First-principles data

crystal; case; method; remark; uncorrected reaction energy for N uptake by the stoichiometric interface from N2 at 0 K [eV per N added]
a shorted capacitor of wurtzite AlN (0001) between Ti-ended TiN(111) electrodes; 8 cation planes thick, rock-salt TiN strained to fit the film, abrupt single-domain model, with 1 N added for each outermost cation at its top interface, polarized toward the top interface; LDA on r2SCAN+rVV10 geometries; "not checked against measurements; includes any change in the interface's reconstruction"; -2.94
short-circuited W(110)/wurtzite Al0.67Sc0.33N(0001)/W(110) capacitor; 8 cation planes thick, ordered alloy with zigzag chains of the rarer cation, bcc W strained to fit the film, abrupt single-domain model, with 1 N added for each outermost cation at its top interface, polarized toward the top interface; PBEsol with a finer k-mesh on r2SCAN+rVV10 geometries; "not checked against measurements; includes any change in the interface's reconstruction"; -1.86